NbWMoSe6 (Cm), -3% biaxial strain in the (010) plane, other dimensions held by HSE12 → D(E) averaged from about 0.2 eV below to about 0.2 eV above E_F 0.296 states/eV per atom
rhombohedral Cd4Se4SnTe (No. 160), lattice parameters set to SnGe4Se4Te values by optPBE-vdW → D(E) averaged from about 0.2 eV below to about 0.2 eV above E_F 0.173 states/eV per atom
L10 AuCu, -1.5% biaxial strain parallel to (100) by HSE06 → D(E) averaged from about 0.2 eV below to about 0.2 eV above E_F 0.206 states/eV per atom, mean carrier speed at the Fermi energy 12.53 10⁵ m/s, strain energy 5.309 meV per atom, ⟨σ_∥⟩ (tension positive) -3.764 GPa
Mo2GaC MAX phase (P63/mmc) by PBEsol → D(E) averaged from about 0.2 eV below to about 0.2 eV above E_F 0.565 states/eV per atom
tetragonal CLaSi2Ta2 (No. 123) by vdW-DF2 → D(E) averaged from about 0.2 eV below to about 0.2 eV above E_F 0.606 states/eV per atom
FeB-type GeZr by HSE06 → D(E) averaged from about 0.2 eV below to about 0.2 eV above E_F 0.171 states/eV per atom
rhombohedral Pt (No. 166) by HSE06 → D(E) averaged from about 0.2 eV below to about 0.2 eV above E_F 1.214 states/eV per atom, mean carrier speed at the Fermi energy 5.288 10⁵ m/s
orthorhombic AgAuBa2In (No. 44), under uniaxial strain of -1.2% in the [010] direction by r2SCAN → D(E) averaged from about 0.2 eV below to about 0.2 eV above E_F 0.652 states/eV per atom, strain energy 0.502 meV per atom, uniaxial stress (tension positive) -0.411 GPa
trigonal CN2Nb2Ta (No. 164) by r2SCAN → D(E) averaged from about 0.2 eV below to about 0.2 eV above E_F 0.420 states/eV per atom
tetragonal CuGe4Se3Te2 (No. 107), at 4 gigapascals by r2SCAN → D(E) averaged from about 0.2 eV below to about 0.2 eV above E_F 0.333 states/eV per atom
TiAg2Al (P4/mmm) by r2SCAN+SOC → D(E) averaged from about 0.2 eV below to about 0.2 eV above E_F 0.519 states/eV per atom, highest spin moment of any atom 0.903 μ_B, largest absolute orbital contribution to an atom's magnetic moment 0.011 μ_B
cubic C2Co6GaMg (No. 225), uniaxial [111] strain of +3%, laterally clamped by r2SCAN → D(E) averaged from about 0.2 eV below to about 0.2 eV above E_F 0.444 states/eV per atom, spin polarization near the Fermi level 10.85 %, highest spin moment of any atom 1.026 μ_B